a-InGaZnO4 (cooling rate 270 K/ps), O atom (neighbours Zn at 1.92 Å (which has 4 O), In at 2.07 Å (5 O), In at 2.20 Å (6 O)), sample 1, generated by quenching, no defect introduced, smeared by 1 eV, energy axis anchored to the peak position measured for ZnO | r2SCAN with half a core hole (remark: such values missed their lab check; a learned potential made the glass) | O K-edge onset energy (σ = 0.25 Mb) 531.18 eV | O K-edge absorption centroid position in the 528–548 eV window 538.44 eV | O K-edge XAS peak position (1st of 2 peaks) 533.3 eV | absorption peak position E_peak at the O K edge (peak 2 of 2) 537.6 eV
low-cristobalite SiO2(101) carrying 4.9 single silanol (≡Si–OH) sites per nm², etch step (*O)SiF3 + CF2(g) → SiF3-CF2-*O (CF2 inserting into the Si-O back bond; once the site has reacted with 2 HF), periodic slab with a lateral area of 1.63 nm² | r2SCAN+rVV10 (remark: this method missed its lab check on barriers) | barrier height ΔE‡ above the adsorbed pre-reaction complex 0.72 eV | E(TS) − E(separated reactants) 0.31 eV | reverse barrier 1.20 eV
clean tungsten (110) surface, ZrCl4 adsorbed on a full inhibitor layer of aniline (bound by aniline → C6H6N* + ½ H2; 2.0 per nm²), lateral cell area: 1.48 nm² | transition-state theory on optB88-vdW//r2SCAN+rVV10 (remark: not checked against measurements; the reference layer relaxed to a lower form; with estimated vibrations) | Arrhenius E_a for molecular desorption at 250 °C 1.98 eV | lg(k_des/s⁻¹), molecular desorption, T = 150 °C -5.9 | lg(k_des/s⁻¹), molecular desorption, T = 250 °C -1.4 | lg(k_des/s⁻¹), molecular desorption, T = 350 °C 1.6
the reaction NH3* → NH2* + H* on Ru(0001) precovered with 0.6 cymene per nm², 1.59 nm² cell, cymene: p-cymene | harmonic transition-state theory on rev-vdW-DF2 (remark: this method missed its lab check on clean surfaces' barriers; any barrier to entering the layer is left out) | log10 of the reactive uptake coefficient at 300 °C, excluding site blocking by the layer -3.6
Cl in place of one Ta atom 4.6 Å below the Ta(110) surface, Cl relaxes off the site | r2SCAN+rVV10 on rescaled rev-vdW-DF2 geometries (remark: the same calculation in rev-vdW-DF2 missed its lab check on pure metals) | formation energy of substitutional Cl on the Ta site relative to HCl(g) − 1/2 H2(g) and Ta(s) 2.40 eV
hydroxylated monoclinic HfO2 (-111) facet with 2.3 terminal OH and 2.3 μ-OH groups per nm², O atom (bonded to H and P; donating an H bond to O; O-P 1.56 Å) of intact adsorbed BuPO3H2, at a coverage of 0.76/nm² | r2SCAN ΔSCF on r2SCAN+rVV10 geometries (remark: its lab check passed, but had no case like this; at best metastable, as a reacted form is lower) | O 1s binding energy (referenced to the vacuum level of the adsorbate-free surface, calibrated to one measured line) 537.86 eV | O 1s binding energy shift relative to the substrate peak 2.66 eV | initial-state part of BE(O 1s) − BE(substrate O 1s) 1.00 eV | final-state contribution to the O 1s core-level shift relative to the substrate peak 1.66 eV
β-Si3N4(0001) with 6.0 NH2 and 6.0 NH per nm², F atom (bonded to C; 2.2 Å above the adsorbate-free surface's top heavy atom; one of 3 alike) of intact adsorbed hexafluoroacetylacetone (enol), coverage 0.67 per nm² | PBEsol ΔSCF on r2SCAN+rVV10 geometries (remark: its lab check passed, but had no case like this; at best metastable, as a reacted form is lower) | F 1s binding energy (referenced to the vacuum level of the adsorbate-free surface, calibrated to one measured line) 691.22 eV
CN adsorbate on Mo(110) | RPBE//rev-vdW-DF2 (remark: the same calculation in rev-vdW-DF2 missed its lab check) | formation energy relative to CH4(g), NH3(g) and H2(g) 1.12 eV